At the BEEF-vdW level, bromine replacing selenium (site 4 of 4) in aluminum monoselenide (space group P6₃mc, No. 186) (sublattice concentration 1/24) (remark: doubtful: it includes the strain energy of another functional's geometry) shows a substitution energy of 1.3 eV.
According to DFT-PBEsol, Ag substituting for Rh in Sr3Au2Rh2Ge4 (space group C2/m) (1 in 6) has a substitution energy of 1.6 eV.
At the hybrid DFT (HSE06) level, zinc replacing platinum in Rh₇Pt (space group Fm3̄m, No. 225) (sublattice concentration 1/4) shows a substitution energy of -0.6 eV.
According to r2SCAN+D3(BJ)-ATM, oxygen replacing chlorine in RbGeF₂Cl (space group P2₁/m, No. 11) (sublattice concentration 1/6) has a substitution energy of 0.4 eV.
According to rMS-RPBEl, Te substituting for Se (site 4 of 7) in HfSn3SSe7 (space group P3m1) (1 in 21) (remark: doubtful: it includes the strain energy of another functional's geometry) has a substitution energy of 0.4 eV.
According to DFT (r2SCAN), Sc substituting for V in InVO4 (space group Cmcm) (1 in 6) has a substitution energy of 3.3 eV.
At the DFT (LDA) level, tungsten replacing yttrium in A-type yttrium oxide (sublattice concentration 1/18) (remark: doubtful: it includes the strain energy of another functional's geometry) shows a substitution energy of 7.7 eV.
According to r2SCAN+rVV10, germanium replacing aluminum in YIrAl₄Si₂ (space group P4/mmm, No. 123) (sublattice concentration 1/16) has a substitution energy of 1.0 eV.